Computed values

formula & space group & system & method & remark & result & experiment \\
\hline
ZrHfCN & P$\bar{3}$m1, No. 164 & (4,4) superlattice & PET-OMat-S (machine-learned potential) & - & bulk modulus B 222 GPa & - \\
Co$_3$MoNb$_2$Ti$_2$ & P4/mmm, No. 123 & (4,4) superlattice & PET-OMat-S (machine-learned potential) & - & enthalpy of formation -0.17 eV per atom & - \\
SrPt$_2$GeSi & P4/nmm & - & PET-MAD-S 1.6 (machine-learned potential) & - & enthalpy of formation -0.92 eV per atom & - \\
Co$_2$Nb & Fd$\bar{3}$m, No. 227 & - & LDA & doubtful: it includes the strain energy of another functional's geometry & enthalpy of formation -0.25 eV per atom & formation enthalpy = -13.7 kcal/mol (298 K) \\
NiVSi & P6$_3$/mmc, No. 194 & - & LDA & - & DOS near E$_F$ (about ±0.4 eV) 0.992 states/eV per atom & - \\
BaSrNi2S6 & P-3m1 & 2 + 2 superlattice & PBEsol & - & cell volume per atom 19.9 Å³/atom & - \\
GeInBiSe & P3m1, No. 156 & - & LDA & doubtful: the gap is so narrow that the bands may be inverted & harmonic average of the effective mass of holes over crystal directions 0.196 m_e & - \\
Zn$_6$PtNi & P4/mmm, No. 123 & (1,1) superlattice & r2SCAN & - & reflectance R at λ = 589 nm 58.52 %; n(589 nm) 3.210; extinction coefficient κ (λ = 589 nm) 3.638; extinction coefficient κ (λ = 193 nm) 2.064 & - \\
GaNiPdPt & Pmmm, No. 47 & - & PET-OMat-S (machine-learned potential) & - & cell volume per atom 14.0 Å³/atom & - \\
Ag4Au2InSn & P3m1 & 1 + 1 superlattice & LDA & - & cell volume per atom 18.1 Å³/atom & - \\
CuAlPd$_2$ & Pmmm, No. 47 & (3,3) superlattice & r2SCAN & - & enthalpy of formation -0.58 eV per atom & - \\
Al2S2Te & I41md & - & PBEsol & - & harmonic average of the effective mass of holes over crystal directions 1.724 m_e; G$_{VRH}$ 20.11 GPa; modulus of elasticity (Hill average) 48.66 GPa; c$_{11}$ 60.57 GPa; c$_{12}$ 9.24 GPa; c$_{13}$ 15.00 GPa & - \\